Calculated properties

DFT-r2SCAN predicts that orthorhombic Al₂PdLa (space group Cmcm) has a states at the Fermi level per eV per atom of its element (La 5d) of 1.17, a states at the Fermi level per eV per atom of its element (La 4f) of 0.079, a states at the Fermi level per eV per atom of its element (Pd 4d) of 0.22 and a states at the Fermi level per eV per atom of its element (Al 3p) of 0.67.

DFT-r2SCAN predicts that cubic OsY₂Li (space group Fm3̄m) has a states at the Fermi level per eV per atom of its element (Y 4d) of 0.75 and a states at the Fermi level per eV per atom of its element (Os 5d) of 0.39.